First-principles data

According to HISS, an O vacancy with 2 N in place of 2 O beside it near the interface of amorphous HfO2 on amorphous InGa3Zn2O8 (0.7 Å into the amorphous InGa3Zn2O8 from interface 1) (remark: one site in one model; a nearby site is lower; a lower state of another sort isn't counted; a lower structure may be missing; involves a charge at which two N have bonded as N2 or its anion; the defect moves or rebonds away from this site; not checked against measurements) has an energy of the passivating reaction with atom exchange against N₂ and O₂ molecules (negative when exothermic), Fermi level mid-gap in amorphous InGa₃Zn₂O₈ of 1.56 eV.